DFT results

crystal	space group	system	method	remark	result
WC	P-6m2	decohesion between adjacent (11-20) planes, WC-type crystal, split between atomic layers separated by 1.46 Å, exposing tungsten and carbon on each side	PBEsol on rescaled r2SCAN geometries	not checked against measurements; may be of another magnetic state	relaxed work of separation (both faces together, in the 1×1 cell) 8.34 J/m²; rigid work of separation (both faces together, unrelaxed) 9.38 J/m²; peak traction (in rigid separation, estimated at r2SCAN's peak opening) 71.7 GPa
Co	P6_3/mmc	decohesion between adjacent (0001) planes, interlayer spacing 1.98 Å at the cleavage plane	r2SCAN+rVV10 on rescaled PBEsol geometries	not checked against measurements	relaxed work of separation (both faces together, in the 1×1 cell) 5.08 J/m²; rigid work of separation (both faces together, unrelaxed) 5.26 J/m²; peak traction (in rigid separation, estimated at PBEsol's peak opening) 36.6 GPa
Be	P6_3/mmc	decohesion between adjacent (11-20) planes, cleaved with a step, in-plane cell dimensions 3.57 × 7.84 Å	RPBE on rescaled r2SCAN geometries	not checked against measurements	relaxed work of separation (both faces together, for the lowest structure found in r2SCAN) 3.96 J/m²
Al	Fm-3m	cleavage through a sheet of In on Al sites in the (111) plane, 3.63 In per nm² or 1 per 4 primitive cells of the plane, neutral cell, cut between atomic planes 2.30 Å apart	DFT (r2SCAN)	not checked against measurements	relaxed work of separation (both faces together) 1.345 J/m²
RhAl	Pm-3m	decohesion between adjacent (110) planes, cleavage across an interplanar gap of 2.10 Å, exposing Rh and Al atoms on each side	RPBE on rescaled r2SCAN geometries	not checked against measurements	relaxed work of separation (both faces together, in the 1×1 cell) 3.26 J/m²; rigid work of separation (both faces together, unrelaxed) 3.47 J/m²; peak traction (in rigid separation, estimated at r2SCAN's peak opening) 25.5 GPa
MoSi2	I4/mmm	decohesion between adjacent (111) planes, C11b-type, Si/Si cleavage, interplanar distance 0.37 Å at the cut	RPBE on rescaled r2SCAN geometries	not checked against measurements	relaxed work of separation (both faces together, in the 1×1 cell) 4.34 J/m²; rigid work of separation (both faces together, unrelaxed) 4.66 J/m²; peak traction (in rigid separation, estimated at r2SCAN's peak opening) 35.2 GPa
ZnO	P6_3mc	decohesion between adjacent (10-10) planes, hexagonal wurtzite, split between atomic layers originally 1.87 Å apart, Zn and O in both surface layers	HSE06 on r2SCAN geometries	not checked against measurements	relaxed work of separation (both faces together, in the 1×1 cell) 1.996 J/m²
ZrC	Fm-3m	cleavage on the (100) plane, cut between atomic planes 2.36 Å apart, with Zr and C outermost on both sides	r2SCAN+rVV10 on r2SCAN geometries	not checked against measurements	relaxed work of separation (both faces together, in the 1×1 cell) 3.94 J/m²; rigid work of separation (both faces together, unrelaxed) 4.10 J/m²; peak traction (in rigid separation, estimated at r2SCAN's peak opening) 28.1 GPa
LiF	Fm-3m	decohesion between adjacent (110) planes, cleavage across an interplanar gap of 1.41 Å, exposing Li and F atoms on each side	r2SCAN+rVV10 on r2SCAN geometries	not checked against measurements	relaxed work of separation (both faces together, in the 1×1 cell) 2.14 J/m²; rigid work of separation (both faces together, unrelaxed) 2.34 J/m²; peak traction (in rigid separation, estimated at r2SCAN's peak opening) 16.0 GPa
Ir	Fm-3m	decohesion between adjacent (211) planes, interlayer spacing 0.78 Å at the cleavage plane	RPBE on rescaled r2SCAN geometries	not checked against measurements	relaxed work of separation (both faces together, in the 1×1 cell) 4.99 J/m²; rigid work of separation (both faces together, unrelaxed) 5.28 J/m²; peak traction (in rigid separation, estimated at r2SCAN's peak opening) 36.2 GPa
Cu	Fm-3m	cleavage through a sheet of Li on Cu sites in the (111) plane, 4.52 Li per nm² or 1 per 4 primitive cells of the plane, neutral cell, cut between atomic planes 2.06 Å apart	DFT (r2SCAN)	not checked against measurements	relaxed work of separation (both faces together) 2.85 J/m²
Ru	P6_3/mmc	cleavage along a (0001) plane doped with Mg at Ru sites, Γ_Mg = 3.95 nm⁻² (1 per 4 primitive 2D cells), cell charge q = 0, cleaved between atomic planes spaced by 2.13 Å	DFT (r2SCAN)	not checked against measurements	relaxed work of separation (both faces together) 4.79 J/m²